DFT results

Compound  Symmetry  Case  Functional  Result
InGa3Se4  Cm, No. 8  free-standing 2D crystal, 1 layer thick  HSE06+D3  mean nearest-neighbour distance 2.480 angstrom; vertical distance between the top and bottom atoms 5.039 angstrom; length of lattice vector a 3.821 angstrom; cell parameter along the b axis 6.630 angstrom
Ti7WCu8  Amm2, No. 38  neutral titanium-site vacancy (V_Ti) (site 2 of 5), 32-atom supercell  GGA-PBEsol  density of electronic states g(E) within roughly 0.4 eV on either side of the Fermi level 0.785 states/eV per atom